Simulation summary

At the r²SCANh level, MgSnPSb (I212121) (on the lattice of MgSnPAs) shows a computed energy gap of 1.3 eV.
At the HSE06+D3 level, neon (Fm-3m, cubic) (at p = 4 GPa) shows a computed energy gap of 15.5 eV. Measurements on Ne (solid, Fm-3m) at ambient pressure find a band gap of 21.4 eV (single crystal).
According to mBEEF, C2H4FNS (P-1, triclinic) has a computed energy gap of 3.0 eV.
At the GW (G0W0 from r²SCAN) level, AgNaIn2Te4 (I-42m, tetragonal) shows a computed energy gap of 1.2 eV.
At the HSE level, cubic perovskite lanthanum gallium oxide shows a computed energy gap of 4.8 eV. Experimentally, LaGaO3 (orthorhombic perovskite, Pnma) has a band gap of 4.4 eV.
At the HSE level, MgLa2TiO6 (R-3, rhombohedral) shows a computed energy gap of 5.0 eV.
At the RS-DDH level, Ba5Sb2OSe (P4/mmm) shows a computed energy gap of 1.1 eV.
According to HSE, Al7PAs2Sb4 (R3m) (at 2 GPa) has a computed energy gap of 1.1 eV.
According to HSE06+D3, C14H10 (P21) has a computed energy gap of 3.7 eV.
According to r²SCAN, CsHgAlCl6 (P312, trigonal) has a computed energy gap of 3.3 eV.
At the HSE level, LuCuO3 (Pbcm, orthorhombic) ([010], [001] shear strain component = +2.25%) shows a computed energy gap of 2.3 eV.
According to HSE, Sn5SSe3Te (I4mm) has a computed energy gap of 0.2 eV.